DFT results

PBEsol on r2SCAN geometries gives the recoil ejection of Hf from the surface of rearranged form of bare monoclinic HfO2(001), then modified (O replaced by S: 2.8 per nm²) (kick along the outward normal to the Hf atom, which has 4 Hf-O and 2 Hf-S bonds to the surface and lies 1.16 Å below the highest atom, 1.06 nm² cell at 0 K) (remark: not checked against measurements) an energy cost of removing a neutral hafnium atom with all atomic positions fixed of 22.01 eV. RPBE on r2SCAN geometries gives the recoil ejection of SiF from the surface of Si(110) with singly terminated top-layer atoms (4.8 per nm² carrying F instead of H, any others keeping H) (surface-normal impulse toward the vacuum on all of SiF, linked to the slab by 3 Si–Si bonds, its Si located 1.29 Å below the uppermost atom, 1.25 nm² cell at 0 K) (remark: the same calculation in r2SCAN missed its lab check on differences between elements' cohesive energies) an energy cost of removing a neutral SiF group with both fragment and surface held rigid of 5.76 eV.